Calculated properties

Task: estimate the PBE0-D3(BJ)//ωB97X-D3(BJ) result for the gas-phase dissociative ionization e⁻ + SiCl3(NHtBu) → SiCl2(NHtBu)⁺ + Cl + 2 e⁻ (remark: not checked against measurements).
Answer: thermochemical onset at 0 K 11.34 eV

Q: What does CCSD(T)//ωB97X-D3(BJ) give for the gas-phase dissociative ionization e⁻ + InH2(NH3) → InH(NH3) + H⁺ + 2 e⁻ (remark: not checked against measurements)?
A: The thermochemical onset at 0 K is 15.21 eV.

Q: What does r2SCAN-D4//ωB97X-D3(BJ) give for the gas-phase dissociative electron attachment e⁻ + TiCl3(OPh) → TiCl2(OPh)⁻ + Cl (remark: not checked against measurements)?
A: The thermochemical onset at 0 K is 2.76 eV.

Task: estimate the B2GP-PLYP-D3(BJ)//ωB97X-D3(BJ) result for the gas-phase ion-pair formation e⁻ + ZrOBr2 → ZrOBr⁺ + Br⁻ + e⁻ (remark: not checked against measurements).
Answer: thermochemical onset at 0 K 8.33 eV

Task: estimate the r2SCAN-D4//ωB97X-D3(BJ) result for the reaction AlCl3(thf)(g) + e⁻ → AlCl3⁻(g) + THF(g) (thf: tetrahydrofuran) (remark: not checked against measurements).
Answer: thermochemical onset at 0 K 0.12 eV

Q: What does CCSD(T)//ωB97X-D3(BJ) give for the gas-phase dissociative electron attachment e⁻ + SiH3(SMe) → SiH3⁻ + SMe (remark: not checked against measurements)?
A: The thermochemical onset at 0 K is 2.18 eV.

Q: What does PBE0-D3(BJ)//ωB97X-D3(BJ) give for the gas-phase DEA channel AcOH + e⁻ → HOCO⁻ + CH3 (parent molecule: acetic acid) (remark: not checked against measurements)?
A: The thermochemical onset at 0 K is 2.71 eV.

Q: What does CCSD(T)//ωB97X-D3(BJ) give for the gas-phase dissociative electron attachment e⁻ + ReO2Cl → ReOCl⁻ + O (remark: not checked against measurements; some of this molecule's thresholds have a large triples correction)?
A: The thermochemical onset at 0 K is 4.62 eV.